{"compound": "4H-SiC (P63mc) doped with cadmium to 1.3×10²¹ cm⁻³ (2.78% of the carbon sites)", "system": "periodic array of neutral dopants, site beside 4 Si (hexagonal), at the undoped r2SCAN lattice, site symmetry 3m, no spin-orbit coupling", "method": "HSE06 on r2SCAN geometries", "remark": "not checked against measurements; another form is close in energy, and other methods may prefer it", "computed centroid of the third-lowest majority-spin gap impurity band relative to E_VBM [eV]": 2.69, "computed bottom of the third-lowest majority-spin impurity band in the gap (above the valence band edge) [eV]": 2.60, "computed top of the third-lowest majority-spin impurity band in the gap (above the valence band edge) [eV]": 2.90, "filling fraction of the third-lowest majority-spin impurity band inside the gap [%]": 50, "share on Cd of the third-lowest majority-spin impurity band in the gap [%]": 27, "share on Cd's neighbors of the third-lowest majority-spin impurity band in the gap [%]": 29}